DFT results

We ran ωB97M-V/SMD//B3LYP-D4 on the third intermediate in the aqueous cleavage of the Si-O bond of Si(OH)2F-OH by H3PO4 with H3O⁺ (3 further explicit waters, etchant at 1 mol/L, its parts already together, associative path; at this point: adduct) and found that its Wiberg bond index of the Si–O bond to the leaving group is 0.58, its IAO atomic charge at the Si centre is 1.95 e and its q_IAO(leaving O) is -0.73 e.